According to HSE06, the (100) surface plane of tetragonal Pt4Ag in I4/m, tetragonal (9.4-Å-thick slab) (remark: doubtful: it includes the strain energy of another functional's geometry) has an E_surf of 1.92 J/m2. According to LDA, the (11-20) surface plane of rhombohedral CdHg4Se2Te3 in R3m, rhombohedral (4.5-Å-thick slab) has an E_surf of 0.34 J/m2. According to PBEsol, the (110) surface plane of CrB-type HfAl (12.3-Å-thick slab) has an E_surf of 2.30 J/m2. According to HSE06, the (11-20) surface of α-Fe2O3 in R-3c (9.4 Å film) (remark: doubtful: it includes the strain energy of another functional's geometry) has an E_surf of 2.45 J/m2. Measurements on Fe2O3 (R-3c) find a mean surface energy of 1.357 J/m². At the HSE06 level, the (010) surface plane of orthorhombic SrCaAuAl in Amm2, orthorhombic (4.4-Å-thick slab) (remark: doubtful: it includes the strain energy of another functional's geometry) shows an E_surf of 0.56 J/m2. According to LDA, the (100) surface plane of orthorhombic Pb3S2Se in Immm, orthorhombic (8.4-Å-thick slab) (remark: doubtful: it includes the strain energy of another functional's geometry) has an E_surf of 0.46 J/m2. According to HSE06, the (010) surface of ZrTi3N2 in Amm2 (6.9 Å film) (remark: doubtful: it includes the strain energy of another functional's geometry) has an E_surf of 2.23 J/m2. At the r2SCAN+rVV10 level, the (100) surface plane of tetragonal BaCaPb in P4/nmm, tetragonal (10.5-Å-thick slab) (remark: doubtful: it includes the strain energy of another functional's geometry) shows an E_surf of 0.68 J/m2. At the r2SCAN+SOC level, the (010) surface plane of monoclinic Ca2PtAu in P21/m, monoclinic (8.8-Å-thick slab) (remark: doubtful: it includes the strain energy of another functional's geometry) shows an E_surf of 0.93 J/m2. According to r2SCAN+SOC, the (001) surface of BaIrP in Cmce (3.8 Å film) (remark: doubtful: it includes the strain energy of another functional's geometry) has an E_surf of 1.19 J/m2. According to SCAN, the (110) surface of InAlAsSb in Pmn21 (15.0 Å film) (remark: doubtful: it includes the strain energy of another functional's geometry) has an E_surf of 0.54 J/m2. According to PET-OMat-S+D3(BJ) (machine-learned potential), the (110) surface plane of monoclinic RbTlS in C2/m, monoclinic (16.8-Å-thick slab) has an E_surf of 0.27 J/m2. According to r2SCAN+D4, the (010) surface plane of monoclinic Be2HgZnS4 in Cm, monoclinic (9.2-Å-thick slab) (remark: doubtful: it includes the strain energy of another functional's geometry) has an E_surf of 0.41 J/m2. At the PBEsol level, the (11-20) surface plane of rhombohedral MgSc2MnO6 in R-3, rhombohedral (7.9-Å-thick slab) shows an E_surf of 1.34 J/m2. At the PBEsol level, the (100) surface plane of monoclinic Pd8Al2Sb in C2/m, monoclinic (13.2-Å-thick slab) shows an E_surf of 1.78 J/m2. According to PBEsol, the (110) surface plane of tetragonal YAg8 in I4/mmm, tetragonal (6.2-Å-thick slab) has an E_surf of 1.02 J/m2. According to r2SCAN, the (100) surface plane of orthorhombic Cr2NiB2 in Immm, orthorhombic (10.6-Å-thick slab) has an E_surf of 4.03 J/m2. At the BLYP level, the (001) surface plane of tetragonal RbO4I in I41/a, tetragonal (6.5-Å-thick slab) (remark: doubtful: it includes the strain energy of another functional's geometry) shows an E_surf of 0.07 J/m2. According to PBEsol, the (0001) surface plane of hexagonal Au2Sb in P63/mmc, hexagonal (8.6-Å-thick slab) has an E_surf of 1.22 J/m2. According to MACE-MPA-0 (machine-learned potential), the (010) surface plane of orthorhombic BeZnSe2 in Pmc21, orthorhombic (13.2-Å-thick slab) has an E_surf of 0.34 J/m2. At the r2SCAN level, the (110) surface plane of tetragonal Mg3AgCu2 in P4/mmm, tetragonal (6.6-Å-thick slab) shows an E_surf of 1.06 J/m2. At the PET-OMat-S (machine-learned potential) level, the (100) surface plane of orthorhombic Pd2Al in Pnma, orthorhombic (8.1-Å-thick slab) shows an E_surf of 1.51 J/m2. According to r2SCAN+rVV10, the (101) surface plane of tetragonal Co8Sn in I4/mmm, tetragonal (9.7-Å-thick slab) (remark: doubtful: it includes the strain energy of another functional's geometry) has an E_surf of 2.40 J/m2. At the PBEsol level, the (10-10) surface plane of hexagonal Ti3Ir2In3 in P-62m, hexagonal (6.3-Å-thick slab) shows an E_surf of 2.06 J/m2. According to vdW-DF3-opt1, the (110) surface of YAl in Pm-3m (12.6 Å film) (remark: doubtful: it includes the strain energy of another functional's geometry) has an E_surf of 1.30 J/m2. At the r2SCAN level, the (100) surface plane of tetragonal MnAu3 in I4/mmm, tetragonal (6.0-Å-thick slab) shows an E_surf of 1.21 J/m2. According to PBEsol, the (110) surface plane of tetragonal InSn3Se4 in P4/mmm, tetragonal (14.8-Å-thick slab) has an E_surf of 0.27 J/m2. According to r2SCAN, the (0001) surface plane of hexagonal Co3PtNi3 in P63/m, hexagonal (6.1-Å-thick slab) has an E_surf of 2.04 J/m2. According to HSEsol+SOC, the (0001) surface plane of rhombohedral Ta2Mo5 in R-3m, rhombohedral (6.4-Å-thick slab) (remark: doubtful: it includes the strain energy of another functional's geometry) has an E_surf of 3.59 J/m2. According to r2SCAN, the (110) surface plane of tetragonal Y3Co2Ni in P4/mmm, tetragonal (4.7-Å-thick slab) has an E_surf of 1.28 J/m2. According to PBEsol, the (110) surface plane of cubic K2NiF6 in Fm-3m, cubic (11.4-Å-thick slab) has an E_surf of 0.19 J/m2. At the r2SCAN level, the (11-20) surface plane of trigonal Ti2CoNi2Si4 in P3m1, trigonal (3.8-Å-thick slab) shows an E_surf of 2.08 J/m2.